{"compound": "BaMnRuP2", "space_group": "P4/nmm", "method": "r²SCAN", "density ρ [g cm⁻³]": 5.73, "ΔE vs. competing phases [meV per atom]": 4, "crystal binding energy relative to isolated atoms [eV per atom]": 4.73, "N(E_F) [per eV per atom]": 0.26}